Simulation summary

Within r2SCAN+rVV10 on rescaled r2SCAN geometries, the bound vacancy–sulfur pair in Ir [Fm-3m, cubic] (sulfur uptake from gaseous S2 at a site bordered by 8 Ir, counting the cost of creating the vacancy) (remark: not checked against measurements) is found to have a solution energy (without zero-point energy) of 1.76 eV and a solution energy (with zero-point energy from r2SCAN) of 1.78 eV.
Within r2SCAN ΔSCF on r2SCAN+rVV10 geometries, a surface Ga atom (bonded to 4 O, and to N of the adsorbate; 2.0 Å below the adsorbate-free surface's top heavy atom) beside intact adsorbed Sn(NMe2)4 on clean a-InGaZnO4 slab (θ = 0.86 nm⁻²) (remark: its lab check passed, but had no case like this; one small patch, and a learned potential made the glass) is found to have a core-level Ga 2p3/2 binding-energy shift (relative to the substrate's own line) of 0.15 eV, an initial-state part of the Ga 2p3/2 shift (relative to the substrate's own line) of 0.06 eV and a final-state (screening) part of the Ga 2p3/2 shift (relative to the substrate's own line) of 0.09 eV.